Calculated properties

We ran r2SCAN+rVV10 on the etch step CH3Cl(g) → CH3 (on 1 Ru) + Cl (on 1 Ru) (CH3Cl breaking its C-Cl bond) on (110)-oriented RuO2 with a clean surface (cell area 1.18 nm²) (remark: r2SCAN+rVV10's magnetism here may be an artefact) and found that its Bader charge on the reacting Ru atom in the transition state is 1.79 e, its Bader charge on the reacting C atom in the transition state is -0.10 e and its Bader charge on the reacting Cl atom in the transition state is -0.31 e.